formula; symmetry; system; method; remark; highest zone-center phonon frequency [cm⁻¹]
LiSrP; P-6m2; +2.4% biaxial strain in the (11-20) plane, other dimensions held; r2SCAN; without LO-TO splitting; 411